First-principles data

1. Ir2Al9 [P21/c]: PW91 (remark: doubtful: it includes the strain energy of another functional's geometry) formation energy per atom -0.5 eV/atom
2. ZrC [P6₃mc]: PET-MAD-S 1.6 (machine-learned potential) formation energy per atom -0.5 eV/atom; vs experimental value: ZrC (NaCl type, Fm-3m): formation enthalpy -44 kcal/mol (298 K)
3. SnGeSi₂O₈ [P2/m]: SevenNet-l3i5 (machine-learned potential) formation energy per atom -2.0 eV/atom
4. GaCuF₂Cl₂ [P4mm]: DFT (LDA) formation energy per atom -1.4 eV/atom
5. TiFe₂LaO₆ [P3m1]: r²SCAN+rVV10 (remark: doubtful: it includes the strain energy of another functional's geometry) formation energy per atom -2.4 eV/atom
6. Ga7AlP3As5 [Cm]: DFT (r2SCAN) (remark: doubtful: it includes the strain energy of another functional's geometry) formation energy per atom -0.5 eV/atom
7. Hf3Zr3N4 [C2/m]: DFT-PBEsol (remark: doubtful: it includes the strain energy of another functional's geometry) formation energy per atom -1.8 eV/atom
8. NbTaN₂ [P6̄m2], P6̄m2 site ordering, fraction of unlike pairs = 62%: DFT-PBEsol formation energy per atom -1.4 eV/atom